1. Rb2Bi(IO3)5 (space group Aem2, orthorhombic): r2SCAN shifted to the HSE06 gap + SOC direct absorption onset at α = 1 μm⁻¹ 4.07 eV, computed absorption onset energy minus bandgap 0.12 eV, direct absorption onset at α = 10 μm⁻¹ 4.36 eV, absorption coefficient at 589 nm from direct transitions 0.00 per μm, maximum theoretical PV efficiency for a 0.5-micrometer-thick absorber (direct absorption only) 0.0 %